DFT results

Compound  Symmetry  System  Theory  Calculated band gap in the photodiode [eV]
Al<sub>24</sub>BiGa<sub>7</sub>N<sub>32</sub>  Cm  wavelength: 405, thickness: 1000, diameter: 30, bias: 2, gap: HSE06, bands: semilocal  HSE06, with r2SCAN's spin-orbit correction  2.68